First-principles data

crystal; symmetry; case; theory; remark; result
GeSSnTe; No. 12; -; r2SCAN; -; "density 5.601 g/cm³; mean distance to the nearest neighbour 2.732 Å; lattice constant a 13.48 Å; lattice constant b 4.169 Å; lattice constant c 7.525 Å; β of the conventional cell 100.3 °"
InLi3Na2O4; No. 5; -; PBEsol; -; "transverse speed of sound in a polycrystal 2.914 km/s; elastic Debye temperature 419.6 K"
TiNbSi2; Immm; -; MACE-MPA-0 (machine-learned potential); -; lowest optical phonon at the zone centre (negative if imaginary) 64.30 cm⁻¹
ordered Si0.125Ge0.875; No. 115; at 4 GPa; HSE06; -; calculated smallest direct gap 1.054 eV
ordered Mg0.2Cd0.8Te; No. 160; uniaxial [1-100] strain of +0.75%; PBEsol; without LO-TO splitting; highest zone-center phonon frequency 260 cm-1
MoSiTi2; No. 131; -; PET-OMAD-S (machine-learned potential); without LO-TO splitting; highest zone-center phonon frequency 319 cm-1
SiTiZr; No. 189; -; PBEsol; -; phonon-limited resistivity at 300 K 36.0 μΩ cm
WMoRuNi; Pmmm; -; HSE06; -; calculated band gap 0.00 eV